First-principles data

OH-terminated SiO$_{2}$(101) (α-cristobalite, single silanols, 4.9 OH nm⁻²), etch step (*O)3Zr(OH) + HF(g) + H2O(g) → (*O)3ZrF + H2O(g) + H2O(g) (HF replacing OH, with H2O as the proton's relay; Zr in place of the reacting Si atom), 1.63 nm² cell | RPBE//r2SCAN+rVV10 (remark: not checked against measurements; a lower adsorbed state, with the proton already passed, may exist) | E(slab with both reactants co-adsorbed) − E(slab) − ΣE(isolated molecules): -0.58 eV